Computed values

At the DFT-r2SCAN level, a (001) slab of tetragonal Ni4Ga4Sn (P4/nmm) (spin polarisation off) shows an E_surf of 0.77 J/m^2. According to r2SCAN+rVV10, a (170) slab of orthorhombic NaPt2Al (Cmcm) has an E_surf of 1.09 J/m^2. At the DFT-r2SCAN level, a (112) slab of monoclinic Li4BaSrCaSi2N6 (C2) shows an E_surf of 0.98 J/m^2. According to DFT-r2SCAN, a (601) slab of orthorhombic Na2Tl5Ag3Mg2Hg2S14 (C222) has an E_surf of 0.39 J/m^2.